Formula, Space group, Method, ΔE_f [eV atom⁻¹]
Li2CdSe2, P3m1, r2SCAN+rVV10, -1.1
I-Cu2MoS4, -, r2SCAN+rVV10, -0.5